Mg3Pt4Ga (space group P4/mmm)
functional: DFT (PBEsol)
stiffness matrix element C33: 180.9 GPa
stiffness matrix element C44: 81.68 GPa
Poisson's ratio (Hill): 0.324
polycrystalline longitudinal sound velocity: 4.220 km/s
v_t (polycrystal): 2.155 km/s
θ_D from elastic constants: 290.2 K

MoRu₄Al₃ (space group P4/mmm, no. 123)
functional: HISS
stiffness matrix element C33: 485.4 GPa
stiffness matrix element C44: 135.4 GPa
Poisson's ratio (Hill): 0.265
polycrystalline longitudinal sound velocity: 7.177 km/s
v_t (polycrystal): 4.061 km/s
θ_D from elastic constants: 567.2 K

ZrNbC₂ (space group P-3m1, no. 164)
functional: DFT (PBEsol)
stiffness matrix element C33: 506.8 GPa
stiffness matrix element C44: 222.5 GPa
Poisson's ratio (Hill): 0.209
polycrystalline longitudinal sound velocity: 8.614 km/s
v_t (polycrystal): 5.224 km/s
θ_D from elastic constants: 754.4 K

TaWNb2Si4P4 (space group I4mm)
functional: r2SCAN meta-GGA
stiffness matrix element C33: 420.9 GPa
stiffness matrix element C44: 104.5 GPa
Poisson's ratio (Hill): 0.227
polycrystalline longitudinal sound velocity: 6.956 km/s
v_t (polycrystal): 4.133 km/s
θ_D from elastic constants: 553.7 K

CaSn2S3 (space group P-3m1)
functional: DFT-LDA
stiffness matrix element C33: 100.2 GPa
stiffness matrix element C44: 54.42 GPa
Poisson's ratio (Hill): 0.272
polycrystalline longitudinal sound velocity: 5.028 km/s
v_t (polycrystal): 2.815 km/s
θ_D from elastic constants: 328.3 K

Cs3TeO3F3 (space group R3)
functional: r2SCAN meta-GGA
stiffness matrix element C33: 40.28 GPa
stiffness matrix element C44: 18.83 GPa
Poisson's ratio (Hill): 0.333
polycrystalline longitudinal sound velocity: 3.210 km/s
v_t (polycrystal): 1.606 km/s
θ_D from elastic constants: 192.6 K

KBe₄As₃ (space group P4/mmm, no. 123)
functional: r2SCAN meta-GGA
stiffness matrix element C33: 76.53 GPa
stiffness matrix element C44: 22.17 GPa
Poisson's ratio (Hill): 0.232
polycrystalline longitudinal sound velocity: 5.095 km/s
v_t (polycrystal): 3.010 km/s
θ_D from elastic constants: 382.9 K

Ta₂Zn₂C (space group R-3m, no. 166)
functional: DFT (PBEsol)
stiffness matrix element C33: 222.1 GPa
stiffness matrix element C44: 25.41 GPa
Poisson's ratio (Hill): 0.377
polycrystalline longitudinal sound velocity: 4.112 km/s
v_t (polycrystal): 1.829 km/s
θ_D from elastic constants: 253.1 K

RuNi3Al4 (space group P4/mmm)
functional: DFT (PBEsol)
stiffness matrix element C33: 238.5 GPa
stiffness matrix element C44: 127.8 GPa
Poisson's ratio (Hill): 0.309
polycrystalline longitudinal sound velocity: 6.646 km/s
v_t (polycrystal): 3.492 km/s
θ_D from elastic constants: 506.3 K

ordered Hf₀.₂Ti₀.₈N (space group I4/mmm, no. 139)
functional: DFT (PBEsol)
stiffness matrix element C33: 590.4 GPa
stiffness matrix element C44: 157.3 GPa
Poisson's ratio (Hill): 0.233
polycrystalline longitudinal sound velocity: 8.509 km/s
v_t (polycrystal): 5.023 km/s
θ_D from elastic constants: 774.2 K

ordered Mg₀.₅Cd₀.₅BeS₂ (space group P3m1, no. 156)
functional: HSE06 hybrid DFT
stiffness matrix element C33: 174.8 GPa
stiffness matrix element C44: 16.32 GPa
Poisson's ratio (Hill): 0.338
polycrystalline longitudinal sound velocity: 5.824 km/s
v_t (polycrystal): 2.878 km/s
θ_D from elastic constants: 361.3 K

Ba2Lu2O5 (space group P4/mmm), at 20 GPa
functional: r2SCAN meta-GGA
stiffness matrix element C33: 177.1 GPa
stiffness matrix element C44: 41.01 GPa
Poisson's ratio (Hill): 0.361
polycrystalline longitudinal sound velocity: 5.303 km/s
v_t (polycrystal): 2.471 km/s
θ_D from elastic constants: 337.1 K

ordered Si₁.₅Sn₀.₅C (space group P3m1, no. 156)
functional: DFT (PBEsol)
stiffness matrix element C33: 308.2 GPa
stiffness matrix element C44: 66.07 GPa
Poisson's ratio (Hill): 0.270
calculated Vickers hardness (empirical relation): 10.24 GPa
polycrystalline longitudinal sound velocity: 7.199 km/s
v_t (polycrystal): 4.039 km/s

Zr2SiGeO8 (space group I-4m2)
functional: r2SCAN meta-GGA
stiffness matrix element C33: 456.7 GPa
stiffness matrix element C44: 97.80 GPa
Poisson's ratio (Hill): 0.305
polycrystalline longitudinal sound velocity: 8.369 km/s
v_t (polycrystal): 4.430 km/s
θ_D from elastic constants: 655.1 K

Rb₂ZnSnTe₄ (space group I-42m, no. 121), on the lattice of Rb2CdSnTe4
functional: DFT (PBEsol)
stiffness matrix element C33: 46.45 GPa
stiffness matrix element C44: 5.64 GPa
Poisson's ratio (Hill): 0.271
polycrystalline longitudinal sound velocity: 2.308 km/s
v_t (polycrystal): 1.294 km/s
θ_D from elastic constants: 130.9 K

Pd₅Cu (space group P4/mmm, no. 123)
functional: DFT (PBEsol)
stiffness matrix element C33: 227.2 GPa
stiffness matrix element C44: 88.14 GPa
Poisson's ratio (Hill): 0.375
polycrystalline longitudinal sound velocity: 4.806 km/s
v_t (polycrystal): 2.150 km/s
θ_D from elastic constants: 299.4 K

ZrScZn₄ (space group P6₃mc, no. 186), on the lattice of ScAgZn4
functional: DFT (PBEsol)
stiffness matrix element C33: 182.9 GPa
stiffness matrix element C44: 64.24 GPa
Poisson's ratio (Hill): 0.284
polycrystalline longitudinal sound velocity: 5.431 km/s
v_t (polycrystal): 2.983 km/s
θ_D from elastic constants: 397.8 K

Zr₄C₂PSe (space group P-6m2, no. 187), on the lattice of Ti4C2PSe
functional: DFT (PBEsol)
stiffness matrix element C33: 626.6 GPa
stiffness matrix element C44: 303.8 GPa
Poisson's ratio (Hill): 0.309
polycrystalline longitudinal sound velocity: 8.731 km/s
v_t (polycrystal): 4.586 km/s
θ_D from elastic constants: 655.7 K

InBPSb (space group P3m1, no. 156)
functional: DFT (PBEsol)
stiffness matrix element C33: 205.7 GPa
stiffness matrix element C44: 33.74 GPa
Poisson's ratio (Hill): 0.246
calculated Vickers hardness (empirical relation): 7.155 GPa
polycrystalline longitudinal sound velocity: 5.111 km/s
v_t (polycrystal): 2.967 km/s

ordered Cd₀.₆Zn₀.₄S (space group I-4m2, no. 119)
functional: DFT (PBEsol)
stiffness matrix element C33: 89.14 GPa
stiffness matrix element C44: 31.39 GPa
Poisson's ratio (Hill): 0.351
polycrystalline longitudinal sound velocity: 4.590 km/s
v_t (polycrystal): 2.201 km/s
θ_D from elastic constants: 261.2 K

CdZn3S3Te (space group R3m)
functional: DFT (PBEsol)
stiffness matrix element C33: 110.5 GPa
stiffness matrix element C44: 21.81 GPa
Poisson's ratio (Hill): 0.326
polycrystalline longitudinal sound velocity: 4.511 km/s
v_t (polycrystal): 2.292 km/s
θ_D from elastic constants: 270.5 K

BaSnV₂O₈ (space group P-3m1, no. 164), on the lattice of BaTiV2O8
functional: DFT (PBEsol)
stiffness matrix element C33: 128.8 GPa
stiffness matrix element C44: 22.94 GPa
Poisson's ratio (Hill): 0.369
polycrystalline longitudinal sound velocity: 5.409 km/s
v_t (polycrystal): 2.463 km/s
θ_D from elastic constants: 332.6 K

ordered Ta₀.₅Nb₀.₅W₃ (space group P4/mmm, no. 123)
functional: DFT (PBEsol)
stiffness matrix element C33: 498.3 GPa
stiffness matrix element C44: 109.9 GPa
Poisson's ratio (Hill): 0.309
polycrystalline longitudinal sound velocity: 5.086 km/s
v_t (polycrystal): 2.673 km/s
θ_D from elastic constants: 352.8 K

RhTi4Al5 (space group P4/mmm)
functional: HISS
stiffness matrix element C33: 195.2 GPa
stiffness matrix element C44: 132.6 GPa
Poisson's ratio (Hill): 0.223
polycrystalline longitudinal sound velocity: 7.512 km/s
v_t (polycrystal): 4.485 km/s
θ_D from elastic constants: 593.3 K

Sc4Ag2AuAl (space group R-3m)
functional: r2SCAN meta-GGA
stiffness matrix element C33: 172.4 GPa
stiffness matrix element C44: 34.23 GPa
Poisson's ratio (Hill): 0.327
polycrystalline longitudinal sound velocity: 4.670 km/s
v_t (polycrystal): 2.369 km/s
θ_D from elastic constants: 292.7 K

ScHfNi₄Al₂ (space group P-6m2, no. 187)
functional: HSEsol
stiffness matrix element C33: 211.0 GPa
stiffness matrix element C44: 44.35 GPa
Poisson's ratio (Hill): 0.346
polycrystalline longitudinal sound velocity: 5.406 km/s
v_t (polycrystal): 2.624 km/s
θ_D from elastic constants: 364.6 K

Ca₂YS₃ (space group P-3m1, no. 164)
functional: r2SCAN meta-GGA
stiffness matrix element C33: 124.6 GPa
stiffness matrix element C44: 60.96 GPa
Poisson's ratio (Hill): 0.221
polycrystalline longitudinal sound velocity: 6.482 km/s
v_t (polycrystal): 3.879 km/s
θ_D from elastic constants: 454.5 K

BaPt₃Cu₂ (space group P6/mmm, no. 191)
functional: DFT (PBEsol)
stiffness matrix element C33: 247.7 GPa
stiffness matrix element C44: 62.84 GPa
Poisson's ratio (Hill): 0.305
polycrystalline longitudinal sound velocity: 4.195 km/s
v_t (polycrystal): 2.220 km/s
θ_D from elastic constants: 284.1 K

LiInGeS4 (space group I-4)
functional: DFT (PBEsol)
stiffness matrix element C33: 38.16 GPa
Poisson's ratio (Hill): 0.297
polycrystalline longitudinal sound velocity: 3.671 km/s
v_t (polycrystal): 1.974 km/s
θ_D from elastic constants: 229.6 K

ordered TlO₃Br₀.₅Cl₀.₅ (space group R3m, no. 160)
functional: r2SCAN meta-GGA
stiffness matrix element C33: 23.55 GPa
stiffness matrix element C44: 12.19 GPa
Poisson's ratio (Hill): 0.289
polycrystalline longitudinal sound velocity: 2.549 km/s
v_t (polycrystal): 1.387 km/s
θ_D from elastic constants: 177.3 K

PbSrAsBr (space group R3m, no. 160)
functional: rev-vdW-DF2
stiffness matrix element C33: 31.47 GPa
stiffness matrix element C44: 14.84 GPa
median ħω of optical transitions: 3.716 eV
Poisson's ratio (Hill): 0.261

W₂RuPd₂Si₄ (space group P3m1, no. 156), on the lattice of W2RuNi2Si4
functional: r2SCAN meta-GGA
stiffness matrix element C33: 374.6 GPa
stiffness matrix element C44: 59.94 GPa
Poisson's ratio (Hill): 0.410
polycrystalline longitudinal sound velocity: 6.073 km/s
v_t (polycrystal): 2.377 km/s
θ_D from elastic constants: 327.4 K